Calculated properties

compound; symmetry; system; method; atomic volume [A^3/atom]
Li5TaO5; C2/m; -; r²SCAN; 10
LaV3O9; P21/m; -; r2SCAN+D4; 13
ZrMoMn; Cmcm; -; r²SCAN; 17
SrY2S4; Pnma; -; r2SCAN+rVV10; 24
MgZn4S5; P3m1; -; r2SCAN+rVV10; 20
Ca2BiF; P4/nmm; -; r2SCAN+rVV10; 24
HgPd2Te3; P-3m1; -; PBEsol; 24
LiSr2Tl3; Cm; -; r²SCAN; 30
zuktamrurite (FeP2); -; -; r²SCAN; 13
B20 PtAl; P213; -; r²SCAN; 15
CaMg8Al4; I4/mmm; -; r²SCAN; 22
BiSc3Te2; Immm; -; r²SCAN; 26
ScCrAsO6; Cc; -; r2SCAN+U; 10
Ta3W2Mo4; P-3m1; -; r2SCAN+rVV10; 16
Nd2Fe15Co2; R-3m; -; r²SCAN; 14
La5Zn2; C2/c; nonmagnetic calculation; r²SCAN; 31